* reaction between HF and the (HO)₂Si group in an F-passivated Si₂O₂ ring cluster: CCSD(T) (PySCF, basis: def2-TZVPD, threshold: 0.0001) reaction energy -1.785 eV